Computed values

Task: estimate the HSE06 hybrid DFT result for a N atom occupying an O lattice site (N_{O}) in strontium gallium tantalum oxide (Sr2GaTaO6) (space group I4/m, tetragonal) (Wyck. 4e, frac. coords [0, 0, 0.25]).
Answer: triple donor level (+2/+3) above E_v 0.53 eV, triple donor level (+2/+3) below E_c 5.14 eV, transition level (0/+2) above E_v 1.57 eV, transition level (0/+2) below E_c 4.09 eV, acceptor level (−1/0) above E_v 1.74 eV and acceptor level (−1/0) below E_c 3.92 eV

Task: estimate the HSE06 hybrid DFT result for a Si atom occupying a B lattice site (Si_{B}) in KBOF2 (space group P21/c, monoclinic) (Wyck. 4e, frac. coords [0.35, 0.23, 0.87]).
Answer: transition level (−1/+1) above E_v 5.77 eV and transition level (−1/+1) below E_c 2.34 eV

Q: What does DD-RSH-CAM give for a La atom occupying a Ca lattice site (La_{Ca}) in calcium gold oxide (CaAu2O4) (space group I41/a, tetragonal) (remark: further charges may be stable)?
A: The donor level (0/+1) above E_v is 3.53 eV and the donor level (0/+1) below E_c is 0.64 eV.

Task: estimate the r2SCAN with HSE06 band edges result for Sn vacancy in HfSnO4 (space group Cmmm).
Answer: transition level (+3/+4) above E_v 0.34 eV, transition level (+3/+4) below E_c 3.78 eV, donor level (0/+1) above E_v 1.32 eV, donor level (0/+1) below E_c 2.80 eV, transition level (−3/0) above E_v 1.49 eV and transition level (−3/0) below E_c 2.63 eV

Q: What does HSE06 hybrid DFT give for an O self-interstitial (O_{i}) in rhombohedral alite (Ca3SiO5) (remark: further charges may be stable; The perfect crystal gains by a distortion that a defect or a carrier set off in another calculation, so it is probably unstable at 0 K, and these numbers are for the undistorted form)?
A: The transition level (−2/0) above E_v is 2.20 eV and the transition level (−2/0) below E_c is 2.62 eV.

Q: What does HSE06 hybrid DFT give for a Co atom occupying a Pd lattice site (Co_{Pd}) in barium palladium sulfide (BaPdS2) (space group Cmcm, orthorhombic)?
A: The donor level (0/+1) above E_v is 0.29 eV and the donor level (0/+1) below E_c is 0.91 eV.

Task: estimate the HSE06 hybrid DFT result for La on Hf's site next to S on O's site in monoclinic HfO2 (space group P21/c) (remark: the host may rearrange around La_Hf–S_O(+3); a level of La_Hf–S_O may be missing).
Answer: transition level (+1/+3) above E_v 1.70 eV and transition level (+1/+3) below E_c 3.99 eV

Q: What does HSE06 hybrid DFT give for antisite Sb on the Zn sublattice (Sb_{Zn}) in Li3Zn2SbO6 (space group C2/m, monoclinic)?
A: The transition level (+1/+3) above E_v is 2.92 eV and the transition level (+1/+3) below E_c is 1.63 eV.

Task: estimate the r2SCAN with HSE06 band edges result for antisite In on the Sr sublattice (In_{Sr}) in brownmillerite-type Sr2In2O5.
Answer: donor level (0/+1) above E_v 2.28 eV and donor level (0/+1) below E_c 0.03 eV

Q: What does HSE06 hybrid DFT give for a Cl atom occupying an O lattice site (Cl_{O}) in Ag6SiO4(SeO4) (space group I41/amd, tetragonal) (16h site at (0, 0.06, 0.82))?
A: The donor level (0/+1) above E_v is 0.65 eV and the donor level (0/+1) below E_c is 0.16 eV.

Task: estimate the r2SCAN+rVV10 with HSE06 band edges result for a N atom occupying a Te lattice site (N_{Te}) in ordered MgTe0.5Se0.5 (space group Cm, monoclinic) (site at 0.67 0 0.53, multiplicity 2, Wyckoff letter a) (remark: further charges may be stable).
Answer: acceptor level (−1/0) above E_v 0.59 eV and acceptor level (−1/0) below E_c 2.42 eV

Task: estimate the r2SCAN with HSE06 band edges result for a N atom occupying an O lattice site (N_{O}) in lanthanum tungsten oxide (La6WO12) (space group R-3, rhombohedral) (18f site at (0.04, 0.86, 0.89)).
Answer: triple donor level (+2/+3) above E_v 0.58 eV and triple donor level (+2/+3) below E_c 3.99 eV

Q: What does HSE06 hybrid DFT give for a Mg atom occupying an In lattice site (Mg_{In}) in ordered In0.125Ga0.875N (space group Cm, monoclinic)?
A: The acceptor level (−1/0) above E_v is 0.12 eV and the acceptor level (−1/0) below E_c is 2.57 eV.

Q: What does r2SCAN+rVV10 with HSE06 band edges give for N on Se's site in La3CuSiSe7 (space group P63) (site 6c at 0.11 0.58 0.73) (remark: further charges may be stable)?
A: The acceptor level (−1/0) above E_v is 0.50 eV and the acceptor level (−1/0) below E_c is 1.77 eV.

Task: estimate the HSE06 hybrid DFT result for O vacancy in fergusonite LuNbO4 (space group C2/c) (site 8f at 0.25 0.03 0.79).
Answer: double donor level (+1/+2) above E_v 3.38 eV, double donor level (+1/+2) below E_c 1.84 eV, donor level (0/+1) above E_v 3.90 eV, donor level (0/+1) below E_c 1.32 eV, acceptor level (−1/0) above E_v 4.73 eV and acceptor level (−1/0) below E_c 0.50 eV

Task: estimate the r2SCAN+rVV10 with HSE06 band edges result for a missing Sb atom (v_{Sb}) in ordered GaSb0.75As0.25 (space group P-43m, cubic).
Answer: transition level (−1/+1) above E_v 0.15 eV and transition level (−1/+1) below E_c 0.32 eV

Q: What does r2SCAN+rVV10 with HSE06 band edges give for interstitial H in BiInSe3 (space group R3m)?
A: The donor level (0/+1) above E_v is 1.22 eV and the donor level (0/+1) below E_c is 0.00 eV.

Task: estimate the r2SCAN+rVV10 with HSE06 band edges result for a missing Te atom (v_{Te}) in BiSiTe3 (space group P-31m, trigonal) (remark: further charges may be stable).
Answer: transition level (0/+2) above E_v 0.09 eV, transition level (0/+2) below E_c 1.09 eV, transition level (−2/0) above E_v 0.73 eV and transition level (−2/0) below E_c 0.45 eV

Q: What does r2SCAN with HSE06 band edges give for a Co atom occupying a Zr lattice site (Co_{Zr}) in Zr2ON2 (space group P1, triclinic) (site at 0.53 0.27 0.33, multiplicity 1, Wyckoff letter a)?
A: The double acceptor level (−2/−1) above E_v is 1.50 eV, the double acceptor level (−2/−1) below E_c is 1.15 eV, the triple acceptor level (−3/−2) above E_v is 2.42 eV and the triple acceptor level (−3/−2) below E_c is 0.23 eV.

Q: What does DD-RSH-CAM give for a missing O atom (v_{O}) in SrGaO(BO3) (space group Pbam, orthorhombic) (on the 8i (0.01, 0.23, 0.3) site) (remark: further charges may be stable; By its imaginary polar vibration the perfect crystal would distort at 0 K, and these numbers are for the undistorted form)?
A: The transition level (0/+2) above E_v is 5.29 eV and the transition level (0/+2) below E_c is 2.86 eV.

Task: estimate the DD-RSH-CAM result for a missing P atom (v_{P}) in MgSnAsP (space group I212121, orthorhombic).
Answer: donor level (0/+1) above E_v 0.85 eV, donor level (0/+1) below E_c 1.01 eV, acceptor level (−1/0) above E_v 1.06 eV and acceptor level (−1/0) below E_c 0.80 eV

Q: What does r2SCAN+rVV10 with HSE06 band edges give for a Tm atom occupying a Cd lattice site (Tm_{Cd}) in ordered Cd0.5Zn0.5Se (space group P3m1, trigonal) (remark: 4f levels left out)?
A: The donor level (0/+1) above E_v is 1.74 eV and the donor level (0/+1) below E_c is 0.02 eV.

Task: estimate the r2SCAN+rVV10 with HSE06 band edges result for a Zr atom occupying a Bi lattice site (Zr_{Bi}) in bismuth iodide (BiI3) (space group P-31m, trigonal).
Answer: donor level (0/+1) above E_v 1.92 eV, donor level (0/+1) below E_c 0.96 eV, transition level (−3/−1) above E_v 2.66 eV and transition level (−3/−1) below E_c 0.22 eV

Task: estimate the r2SCAN with HSE06 band edges result for a missing Hg atom (v_{Hg}) in ordered Mg0.75Hg0.25S (space group P-43m, cubic) (remark: further charges may be stable).
Answer: triple donor level (+2/+3) above E_v 0.19 eV, triple donor level (+2/+3) below E_c 2.79 eV, double acceptor level (−2/−1) above E_v 1.86 eV and double acceptor level (−2/−1) below E_c 1.11 eV

Q: What does HSE06 hybrid DFT give for a missing Ag atom (v_{Ag}) in strontium silver phosphide (SrAgP) (space group P63/mmc, hexagonal)?
A: The acceptor level (−1/0) above E_v is 0.00 eV and the acceptor level (−1/0) below E_c is 0.89 eV.

Q: What does r2SCAN meta-GGA give for the N-B pair (N_{i}–B_{Ga}) in hexagonal GaN?
A: The triple donor level (+2/+3) above E_v is -0.21 eV, the double donor level (+1/+2) above E_v is 0.22 eV, the donor level (0/+1) above E_v is 0.99 eV and the acceptor level (−1/0) above E_v is 1.91 eV.

Q: What does r2SCAN+rVV10 with HSE06 band edges give for antisite Se on the Al sublattice (Se_{Al}) in aluminum selenide (Al2Se3) (space group Cc, monoclinic) (site at 0.03 0.25 0.5, multiplicity 4, Wyckoff letter a)?
A: The transition level (+1/+3) above E_v is 0.08 eV, the transition level (+1/+3) below E_c is 2.89 eV, the acceptor level (−1/0) above E_v is 1.04 eV, the acceptor level (−1/0) below E_c is 1.93 eV, the double acceptor level (−2/−1) above E_v is 2.02 eV and the double acceptor level (−2/−1) below E_c is 0.95 eV.

Task: estimate the r2SCAN with HSE06 band edges result for a Mg atom occupying a Bi lattice site (Mg_{Bi}) in bismuth oxide (Bi2O3) (space group P21/c, monoclinic) (Wyck. 4e, frac. coords [0.07, 0.13, 0.16]) (remark: further charges may be stable).
Answer: transition level (−1/+1) above E_v 0.79 eV and transition level (−1/+1) below E_c 2.55 eV

Task: estimate the DD-RSH-CAM result for interstitial H in As2Se2S (space group C2/m).
Answer: transition level (−1/+1) above E_v 0.92 eV and transition level (−1/+1) below E_c 0.11 eV

Q: What does r2SCAN with HSE06 band edges give for a Rh atom occupying an In lattice site (Rh_{In}) in zinc indium gallium oxide (ZnInGaO4) (space group R3m, rhombohedral)?
A: The double donor level (+1/+2) above E_v is 0.58 eV, the donor level (0/+1) above E_v is 1.37 eV and the donor level (0/+1) below E_c is 1.64 eV.

Q: What does r2SCAN with HSE06 band edges give for antisite Pt on the Ca sublattice (Pt_{Ca}) in calcium platinum tin oxide (Ca2PtSnO6) (space group P21/c, monoclinic) (remark: further charges may be stable)?
A: The double donor level (+1/+2) above E_v is 1.07 eV, the double donor level (+1/+2) below E_c is 1.68 eV, the donor level (0/+1) above E_v is 1.48 eV and the donor level (0/+1) below E_c is 1.28 eV.

Q: What does DD-RSH-CAM give for an interstitial H atom (H_{i}) in Ba2Si3O8 (space group P21/c, monoclinic)?
A: The transition level (−1/+1) above E_v is 6.10 eV and the transition level (−1/+1) below E_c is 2.65 eV.